{"formula": "InBiSb", "sg": "P63/mmc, #194", "xc": "DFT-LDA", "electronic density of states near the Fermi level (within about 0.4 eV) [states/eV per atom]": 0.538}
{"formula": "LaPd4P2", "sg": "P42/mnm, #136", "case": "Te on the P site, 1 in 8", "xc": "r2SCAN+SOC", "electronic density of states near the Fermi level (within about 0.4 eV) [states/eV per atom]": 0.599}